Calculated properties

r2SCAN meta-GGA predicts that Li2CdSiSeTe3 (Cm) (remark: without LO-TO splitting) has a highest-frequency Γ mode without LO–TO splitting of 400 cm-1.